First-principles data

With DFT-r2SCAN, we obtain for P on N's site next to interstitial Be in wurtzite GaN [P63mc] (charge +2) a mean Bader charge on 2 Ga atoms at 1.9 Å from the defect centre of 1.41 e, a mean Bader charge on 2 N atoms at 2.1 Å from the defect centre of -1.84 e, an atoms-in-molecules (AIM) charge of one gallium atom 2.5 Å from the defect's center of 1.59 e, a mean Bader charge on 2 N atoms at 2.8 Å from the defect centre of -1.60 e, an atoms-in-molecules (AIM) charge of one gallium atom 2.9 Å from the defect's center of 1.60 e and an atoms-in-molecules (AIM) charge of one nitrogen atom 2.9 Å from the defect's center of -1.84 e.
Calculations on a Ga_Zr-Ga_Zr pair in m-ZrO2 (charge 0, atom: Ga with 5 O at 1.88 to 2.35 Å, part of the defect) with DFT-r2SCAN yield a ground-state Bader charge of Ga of 1.97 e.
Calculations on a surface Ga atom (bonded to 3 As, and to O of the adsorbate; 0.4 Å below the adsorbate-free surface's top heavy atom) beside intact adsorbed RuO4 on bare GaAs(110) (coverage 0.74 per nm²) with r²SCAN on r²SCAN+rVV10 geometries (remark: partly dissociated, with a bond stretched by over 18%; a bond of the surface opens) yield a ground-state Bader charge of Ga of 0.95 e and a q_Bader(Ga) with the core hole (hole charge included) of 0.96 e.
Calculations on a V_Sb-H_i pair in GaSb (charge 0, atom: Ga with 1 H at 1.57 Å and 3 Sb at 2.64 to 2.66 Å, 1.6 Å from the defect) with DFT-r2SCAN yield a ground-state Bader charge of Ga of 0.48 e and a change in Ga Bader charge relative to the perfect crystal of 0.17 e.
With r²SCAN on r²SCAN+rVV10 geometries, we obtain for a Ga atom (in C2H7GaNO; bonded to O and N, and to 2 O of the surface) of the adsorbed product of the step O-Ga(NMe2)2* + H2O → O-Ga(NMe2)(OH)* + HNMe2 (earlier: Ga(NMe2)3 monomer binds at O-H and loses NMe2 as HNMe2) on amorphous InGaZnO4 with 6.9 OH per nm² (coverage 0.86 per nm²) (remark: one small patch, and a learned potential made the glass; the surface is metastable, as it has a lower form; the product may have lower forms) a ground-state Bader charge of Ga of 1.83 e, a q_Bader(Ga) with the core hole (hole charge included) of 2.20 e and a gain in QTAIM electron population of the adsorbate due to the core hole (exaggerates the charge transfer) of 0.35.